First-principles data

| Crystal | Space group | System | Theory | Volume [Å³/atom] |
|---|---|---|---|---|
| orthorhombic W3Al | Immm | ε_[001] = +2.4%, uniaxial | PBE | 16.0 |
| orthorhombic FePtNi2 | Pmm2 | ε_[100] = +1.5%, uniaxial | EAM (force field) | 11.8 |
| tetragonal ordered W0.75Mo0.25O3 | I4mm | - | r2SCAN | 14.0 |
| tetragonal LiLaSb2O7 | I-4m2 | - | LDA | 13.2 |